Simulation summary

## AuIn6Ge2 (P-62m, hexagonal)
DFT-r2SCAN results
imaginary part of the interband dielectric function at 3 eV: 10
imaginary part of the interband dielectric function at 5 eV: 2.5

## MgAg2Zn2 (P4/mbm, tetragonal)
DFT-r2SCAN results
cell volume per atom: 17 Å³/atom

## CaLaPdPt (Amm2, orthorhombic)
DFT-r2SCAN results
unscreened free-electron (Drude) plasma energy: 4.01 eV
minimum unscreened ħω_p over polarizations: 3.53 eV
energy of the lowest-lying plasmon: 6.93 eV
solar absorptivity of the opaque material: 49 %
visible transmittance T_vis at a film thickness of 10 nm: 32 %
hyperbolic spectral bandwidth Δ(ħω): 0.00 eV

## Ca7Mg2N6 (C2/m, monoclinic)
DFT-r2SCAN results
C46: 28.8 GPa

## KAmHfZrO6 (Cm)
DFT-r2SCAN results
abs(C_Q) for Hf: 869 MHz
maximum hafnium nuclear quadrupole resonance (NQR) frequency: 182 MHz
zirconium electric field gradient (V_zz): -5.48 ×10²¹ V/m²
EFG asymmetry (Zr): 0.68
abs(C_Q) for Zr: 23.3 MHz
maximum zirconium nuclear quadrupole resonance (NQR) frequency: 6.51 MHz

## Ba2YIn2Bi4 (C2/m, monoclinic)
r2SCAN+rVV10 results
barium electric field gradient (V_zz): 3.24 ×10²¹ V/m²
EFG asymmetry (Ba): 0.74
abs(C_Q) for Ba: 18.5 MHz
maximum barium nuclear quadrupole resonance (NQR) frequency: 10.1 MHz
yttrium electric field gradient (V_zz): 4.27 ×10²¹ V/m²
EFG asymmetry (Y): 0.06

## Pa2U2Se7 (Imm2, orthorhombic)
DFT-r2SCAN results
DOS at E_F: 0.23 per eV per atom

## CeMnBr6 (P-31m, trigonal)
r2SCAN+U+rVV10 results
Ce local moment: 0.09 Bohr magnetons
Mn local moment: 4.53 Bohr magnetons